First-principles data

Crystal, Space group, Case, Theory, Remark, Result, experimental value
MgAl2, Cmcm, -, WC, -, density of states N(E) averaged over approximately E_F ± 0.2 eV 0.407 states/eV per atom, -
WC-type niobium(III) nitride, -, -, LDA, -, density of states N(E) averaged over approximately E_F ± 0.2 eV 0.123 states/eV per atom; ΔE relative to the B1 phase -159.8 meV atom⁻¹, -
Ge₂TaZr, Pmm2, -2.4% [010] uniaxial strain, WC, -, density of states N(E) averaged over approximately E_F ± 0.2 eV 0.578 states/eV per atom, -
black arsenic, -, +3% [001] uniaxial strain, vdW-DF-cx, -, "density of states N(E) averaged over approximately E_F ± 0.2 eV 0.033 states/eV per atom; E_strained − E_unstrained 1.469 meV atom⁻¹; σ (uniaxial, tension positive) 0.738 GPa", -
Heusler GeLiPd₂, Fm3̄m, -, PBE, -, density of states N(E) averaged over approximately E_F ± 0.2 eV 0.463 states/eV per atom; average band velocity magnitude at E_F 6.945 10⁵ m/s, -
Rh (metallic rhodium), -, -, PBEsol, -, density of states N(E) averaged over approximately E_F ± 0.2 eV 1.260 states/eV per atom; average band velocity magnitude at E_F 6.242 10⁵ m/s; melting point 2211 K, melting point 2239 K (fcc)
Ca₂Ge (dicalcium germanide), P6₃/mmc, -, PBE, -, density of states N(E) averaged over approximately E_F ± 0.2 eV 0.084 states/eV per atom, -
FeNi₂O₃, P3̄m1, "under biaxial strain of +1.6% in the (101̄0) plane, other dimensions fixed", vdW-DF-C09, not the ground state, density of states N(E) averaged over approximately E_F ± 0.2 eV 1.007 states/eV per atom; spin polarization near the Fermi level -43.02 %; maximum local spin moment 3.629 μ_B; E_strained − E_unstrained 4.566 meV atom⁻¹; mean biaxial stress (tension positive) 5.146 GPa, -
AgInNi, P6₃/mmc, -, PBEsol, -, density of states N(E) averaged over approximately E_F ± 0.2 eV 0.500 states/eV per atom, -
C15 LaNi₂, Fd3̄m, +1% equibiaxial strain in (110), LDA, -, density of states N(E) averaged over approximately E_F ± 0.2 eV 0.589 states/eV per atom, -
C₂SiTa, P3m1, +1.5% equibiaxial strain in (0001), WC, -, density of states N(E) averaged over approximately E_F ± 0.2 eV 0.200 states/eV per atom, -
antiperovskite CCo₃Sn, Pm3̄m, -2.4% equibiaxial strain in (001), LDA, -, density of states N(E) averaged over approximately E_F ± 0.2 eV 0.988 states/eV per atom; spin polarization near the Fermi level 7.27 %; maximum local spin moment 0.391 μ_B, -
Ag₂Si₂Sr, I4/mmm, -, revPBE, -, density of states N(E) averaged over approximately E_F ± 0.2 eV 0.307 states/eV per atom, -
CoNiSi4, P4/mmm, -1.6% uniaxial strain along [100], PBE, -, density of states N(E) averaged over approximately E_F ± 0.2 eV 0.180 states/eV per atom, -
Ge₄NiPd₂Pt, Pm, -4.5% equibiaxial strain in (001), PBE, -, density of states N(E) averaged over approximately E_F ± 0.2 eV 0.377 states/eV per atom; E_strained − E_unstrained 40.07 meV atom⁻¹; mean biaxial stress (tension positive) -8.969 GPa, -
Bi₂InTl, P4/mmm, -, PBE, -, density of states N(E) averaged over approximately E_F ± 0.2 eV 0.586 states/eV per atom, -
NbTa, Cmmm, -, RPBE, -, density of states N(E) averaged over approximately E_F ± 0.2 eV 1.380 states/eV per atom; average band velocity magnitude at E_F 5.423 10⁵ m/s, -
MoSi₃TiW, Amm2, -, PBEsol+SOC, -, density of states N(E) averaged over approximately E_F ± 0.2 eV 0.164 states/eV per atom, -
As₂Ga₃InN₂, Pm, "under biaxial strain of +2.25% in the (001) plane, other dimensions fixed", PBEsol, -, density of states N(E) averaged over approximately E_F ± 0.2 eV 0.116 states/eV per atom; E_strained − E_unstrained 12.10 meV atom⁻¹; mean biaxial stress (tension positive) 4.779 GPa, -
Ga4SeTe5, Cm, at 4 GPa, rev-vdW-DF2, -, density of states N(E) averaged over approximately E_F ± 0.2 eV 0.287 states/eV per atom, -
Ge₂Ni₆Si, P6̄, -, PBE, -, density of states N(E) averaged over approximately E_F ± 0.2 eV 0.426 states/eV per atom, -
LaCdGe, P-6m2, -, PBE, -, density of states N(E) averaged over approximately E_F ± 0.2 eV 0.642 states/eV per atom; average band velocity magnitude at E_F 3.867 10⁵ m/s, -
Si₄Ti₃Zr, Pmmm, -, PBE, -, density of states N(E) averaged over approximately E_F ± 0.2 eV 0.547 states/eV per atom, -
Ru2FeNi, C2/m, +2.4% biaxial strain in the (001) plane, PBEsol, -, density of states N(E) averaged over approximately E_F ± 0.2 eV 1.225 states/eV per atom; average band velocity magnitude at E_F 3.376 10⁵ m/s; spin polarization near the Fermi level -9.07 %; maximum local spin moment 2.191 μ_B; E_strained − E_unstrained 16.68 meV atom⁻¹; mean biaxial stress (tension positive) 8.932 GPa, -
MnTe (manganese monotelluride), P6₃/mmc, +0.5% equibiaxial strain in (112̄0), PBEsol, doubtful, density of states N(E) averaged over approximately E_F ± 0.2 eV 0.387 states/eV per atom, -
WC-type molybdenum monocarbide, -, -, r2SCAN, -, density of states N(E) averaged over approximately E_F ± 0.2 eV 0.198 states/eV per atom; average band velocity magnitude at E_F 5.757 10⁵ m/s, -
HfRhSn, P-62m, -, PBEsol, -, density of states N(E) averaged over approximately E_F ± 0.2 eV 0.539 states/eV per atom, -
N₃Ta₂V, P6̄, +0.8% [11̄00] uniaxial strain, PBEsol, doubtful, density of states N(E) averaged over approximately E_F ± 0.2 eV 0.189 states/eV per atom, -
As₃LuW, R3̄c, at a pressure of 2 GPa, SCAN, -, density of states N(E) averaged over approximately E_F ± 0.2 eV 0.595 states/eV per atom, -
AlAs₂B₃N₂, Pmm2, keeping the AlB₃N₂P₂ lattice, PBEsol, doubtful: this method may have relaxed the cell to another structure than the given one, density of states N(E) averaged over approximately E_F ± 0.2 eV 0.291 states/eV per atom, -
NiPd, P6̄m2, keeping the NiCu lattice, r2SCAN, -, density of states N(E) averaged over approximately E_F ± 0.2 eV 1.293 states/eV per atom; average band velocity magnitude at E_F 3.083 10⁵ m/s; spin polarization near the Fermi level -74.05 %; maximum local spin moment 0.787 μ_B, -
Ge₃HfS₂Se₆, -, freestanding sheet, PBEsol, -, density of states N(E) averaged over approximately E_F ± 0.2 eV 0.272 states/eV per atom, -